First-principles data

crystal, space group, system, functional, directionally averaged κL at 300 K from the r2SCAN phonon BTE with one element's mass altered [W/(m·K)], "lattice thermal conductivity along the most conductive direction at 300 K (BTE, r2SCAN, atomic mass of one element changed) [W/(m·K)]", minimum over directions of the lattice thermal conductivity κl at 300 K from r2SCAN Boltzmann transport with mass substitution on one element [W/(m·K)], κ_lat anisotropy ratio (max/min) at 300 K from the r2SCAN phonon BTE with mass substitution on a single element, "direction-averaged κL at 300 K without isotope scattering (r2SCAN phonon BTE, modified atomic mass for one element) [W/(m·K)]", "mean phonon Γ/ω at 300 K (r2SCAN BTE, atomic mass of one species altered) [%]"
Ca4TeS3, Pm-3m, "temperature: 300, grain: 20, mass of: Te, mass: 79.0", "Boltzmann equation in r2SCAN, with Te's mass set to 79", 5.99, 5.99, 5.99, 1.00, 6.09, 2.36
Ga2GeO5, "I41/amd, tetragonal", "temperature: 300, mass of: Ge, mass: 28.1", "Boltzmann equation in r2SCAN, with Ge's mass set to 28.1", 4.43, 5.50, 2.30, 2.39, 4.45, 4.23
AgGaTe2, I-42d, "temperature: 300, mass of: Ag, mass: 35.0", "Boltzmann equation in r2SCAN+rVV10, with Ag's mass set to 35", 2.67, 2.70, 2.61, 1.03, 2.70, 2.04
Cd3Hf2O7, Cmc21, "temperature: 300, mass of: Hf, mass: 91.2", "Boltzmann equation in r2SCAN, with Hf's mass set to 91.2", 2.64, 2.75, 2.42, 1.13, 2.65, 3.15